Simulation summary

formula & system & theory & remark & decadic logarithm of the uptake rate ratio r(Mo(110))/r(Ta$_2$O$_5$) at 150 °C \\
\hline
pair of bare Mo(110) and, as its reference, amorphous Ta$_2$O$_5$ with 4.7 OH/nm² & initial uptake of Mo(C6H6)2 with no inhibitor, precursor at 10 Pa & transition-state theory on rev-vdW-DF2//r²SCAN+rVV10 (no better than guessing on published processes) & this method missed its lab check on sticking probabilities; first steps on ideal surfaces, not a film's selectivity; one patch of a glass that a learned potential made; the slab has a lower form; this approach missed its lab check on selectivity; uptake on Mo(110) may be too high; uptake on Ta2O5 may be too low & 8.1 \\